Computed values

BiCd₂Cl (space group #187) by r²SCAN (remark: doubtful: it includes the strain energy of another functional's geometry) => formation energy -0.4 eV/atom